Calculated properties

We ran DFT (r2SCAN) on hexagonal HfCr2AlC2 [P6_3/mmc, hexagonal] and found that its polycrystalline shear wave velocity is 3.809 km s⁻¹ and its Debye temperature ΘD from the average sound velocity is 542.9 K. When trigonal Ni2PtAl3 [P3m1, trigonal] ((10-10)-plane biaxial strain: +1%) is calculated with rVV10, the near-Fermi-level density of states (DOS, window half-width ≈ 0.2 eV) is 0.537 states/eV per atom, the E(ε) − E(0) is 1.787 meV per atom and the half-trace of the in-plane stress tensor (compression negative) is 2.136 GPa. When cubic Rb3AsS4 [I-43m, cubic] is calculated with HSE06+BSE, the lowest direct exciton binding energy is 1.389 eV and the E_opt (first bright exciton) is 2.810 eV. When hexagonal Ta2N [P-31m, trigonal] ((0001)-plane biaxial strain: -1.5%) is calculated with PET-OMat-S (machine-learned potential), the E(ε) − E(0) is 8.289 meV per atom and the half-trace of the in-plane stress tensor (compression negative) is -6.705 GPa. We ran MACE-MPA-0 (machine-learned potential) on orthorhombic V6MnCo [Amm2, orthorhombic] and found that its formation energy is -0.13 eV atom⁻¹. We ran DFT (r2SCAN) on rhombohedral Mo3Si4C7 [R3m, rhombohedral] (at 7.5 GPa) and found that its ΔV/V0 is -3.074 %. When delafossite PtCoO2 is calculated with DFT-PBEsol, the near-Fermi-level density of states (DOS, window half-width ≈ 0.2 eV) is 0.199 states/eV per atom. We ran HSE06+D3(BJ) on triclinic C16H10ZnN4O2 [P-1, triclinic] (at 3 GPa) and found that its theoretical Eg is 3.19 eV. We ran DFT-PBEsol on tetragonal AgCdHgBSe4 [I-4, tetragonal] (+1% uniaxial deformation along [100]) and found that its volume is 23.4 Å³/atom. We ran EAM (force field) on orthorhombic W5Co [Cmmm, orthorhombic] (-1.5% uniaxial deformation along [100]) and found that its E(ε) − E(0) is 3.769 meV per atom and its σ_uniaxial (tensile > 0) is -5.215 GPa. We ran GFN1-xTB (tight binding) on Sn3Ge7Si2 [Cm] (+2% biaxial strain in the (010) plane) and found that its volume is 26.2 Å³/atom. We ran GAM on tetragonal Nb5W4Co [P4/mmm, tetragonal] ((100)-plane biaxial strain: -3%) (remark: not the ground state; doubtful) and found that its near-Fermi-level density of states (DOS, window half-width ≈ 0.2 eV) is 0.762 states/eV per atom. We ran PET-OMat-S (machine-learned potential) on tetragonal ScMnNS [P4/mmm, tetragonal] and found that its volume is 13.6 Å³/atom. We ran DFT-PBEsol on orthorhombic MoAu5 [Cmmm, orthorhombic] (lattice fixed to that of MoRh5) and found that its net spin moment is 0.13 μB per atom. When monoclinic PtTlSe [C2/m, monoclinic] is calculated with DFT-PBEsol, the volume is 24.4 Å³/atom. We ran optPBE-vdW on tetragonal ZnRuPd6 [P4/mmm, tetragonal] and found that its near-Fermi-level density of states (DOS, window half-width ≈ 0.2 eV) is 1.121 states/eV per atom, its degree of spin polarisation around EF is 7.47 % and its maximum site-projected spin moment is 1.696 Bohr magnetons. When CrRu3 [Pm-3m] (on the lattice of CrCo3) is calculated with r2SCAN+SOC, the net spin moment is 0.01 μB per atom. When trigonal Cr4HfSe8 [P-3m1, trigonal] is calculated with DFT (r2SCAN) (remark: doubtful: it includes the strain energy of another functional's geometry), the formation energy is -0.90 eV atom⁻¹. When tetragonal Pb3HgTe4 [P4/mmm, tetragonal] is calculated with DFT-PBEsol, the optical reflectance for 589 nm light is 66.52 %, the index of refraction at 589 nm is 4.371, the extinction coefficient k at 589 nm is 4.835, the index of refraction at 193 nm is 1.317 and the extinction coefficient k at 193 nm is 1.790. When cubic Ag4HF3 [Pm-3m, cubic] is calculated with PBEsol+D3(BJ), the theoretical Eg is 0.66 eV. We ran WC on CsAgBr2F [I4/mmm] (remark: doubtful: it includes the strain energy of another functional's geometry) and found that its formation energy is -1.28 eV atom⁻¹. We ran optPBE-vdW on tetragonal BeSnGe2As4 [I-42m, tetragonal] and found that its volume is 24.9 Å³/atom. We ran DFT-PBE on orthorhombic Nb3V2Ga4Sn2 [Pmmn, orthorhombic] and found that its maximum site-projected spin moment is 0.000 Bohr magnetons. When tetragonal RbCd4Bi3 [P4/mmm, tetragonal] is calculated with DFT-PBEsol, the volume is 31.7 Å³/atom.